Crystal & Space group & System & Theory & Result \\
\hline
LiBi$_3$Te$_2$ & R-3m & - & r²SCAN+rVV10 & formation energy per atom -0.4 eV/atom \\
Ag$_3$PSe$_4$ & R3 & no spin & r²SCAN+rVV10 & theoretical density 5.74 g/cm³; cohesive energy 3.06 eV/atom \\
Li3BO & R-3m & - & r2SCAN meta-GGA & formation energy per atom -1.3 eV/atom \\
ScMgCu2 & Fm-3m & - & r2SCAN meta-GGA & net magnetization 0.0 Bohr magnetons per atom \\